Calculated properties

With HSE06, we obtain for oxygen vacancy in amorphous In–Mg–Zn–O (In:Mg:Zn = 3:1:2) (site mean, E_F set to the CBM, μ = ½E(O2)) (remark: a learned potential made the glass; not checked against measurements) a ΔE_f (charge +2) of 2.42 eV. With PBEsol, we obtain for Ta at the Σ13 (320) symmetric tilt grain boundary about [001] in fcc Cu (A = 0.69 nm² per solute) (remark: only its sign in r2SCAN was checked against measurements) a solute-induced change in the work of separation per solute atom in the Rice-Wang model, lowest-energy site on either fracture surface (negative = embrittling) of 0.44 eV. With RPBE at r2SCAN's lattice, we obtain for the lanthanum-hydrogen pair (La(Hf)–H(i)) in HfZrO4 (space group Pc) (polar orthorhombic phase, Hf and Zr in alternate (001) planes, charge -2, C1 symmetry, local vibrational mode: the highest of 3) a harmonic wavenumber ν̃ of 1461 1/cm. Calculations on an O atom (bonded to 3 In and 1 Zn; 3.37 Å from the defect) at an O vacancy with one H 4.2 Å away (charge -1; as H on metal; the missing O was bonded to 2 In and 1 Zn; the metals nearest to the vacant site are In at 1.6 Å, In at 1.8 Å, Zn at 2.2 Å, Zn at 2.6 Å and In at 3.4 Å) in low-density amorphous InGaZnO4 (5.24 g/cm³) with r2SCAN (remark: such values missed their lab check; a learned potential made the glass; metals trap two of the electrons, and in HSE06 such forms are almost never as stable as charge +1; the sign means little, as η is near 1) yield a ¹⁷O QCC (C_Q) of -3.48 MHz and an EFG tensor asymmetry of 0.96. Calculations on an N atom (in C9H23HfN3; bonded to 2 C and Hf, and to Hf of the surface; one of 2 alike) of the adsorbed product of the step O-Hf(NEtMe)3* + O → O-Hf(NEtMe)2(NMeCHMe)* + OH (earlier: Hf(NEtMe)4 binds at O-H and loses NEtMe as HNEtMe) on hydroxyl-covered monoclinic HfO2(-111) with OH densities of 2.3 nm⁻² (terminal) and 2.3 nm⁻² (bridging) (0.76 nm⁻² coverage) with HSE06 ΔSCF on r2SCAN+rVV10 geometries (remark: not checked against measurements; the product may have lower forms) yield a N 1s CLS (reference: N bound to 2 C and 1 Hf in gas-phase TEMAHf) of 0.24 eV. Calculations on Co_Al at the Σ3 (111)[1-10] STGB in CsCl-type IrAl (A = 0.62 nm² per solute) with RPBE (remark: not checked against measurements) yield an E_seg,min (from a substitutional site in bulk IrAl, negative if bound) of 0.31 eV. Calculations on vacancy-assisted manganese migration in TaN (space group P-6m2) (replacing nitrogen, with a nitrogen-site vacancy as its partner) with PBEsol on r2SCAN geometries (remark: the same calculation in r2SCAN missed its lab check) yield a diffusion activation energy at constant vacancy concentration of 2.90 eV. Calculations on the band of the symmetric Si-N stretch of N bonded to two C and Si (mixed with the Si-C stretch of CH3 bonded to Si; symmetric N-C stretch of CH3 bonded to N; one mode per cell) at the reacting site after the step O-H* + SiMe2(NMe2)2 → O-SiMe(NMe2)2* + CH4 on α-cristobalite SiO2(101) with 4.9 single silanols per nm² (1.6 nm² cell) with r2SCAN+rVV10 (remark: the product may have lower forms) yield an average interatomic distance in the bonds that stretch of 1.737 Å and a Cartesian interatomic force constant along the bond of 18.8 eV/Å².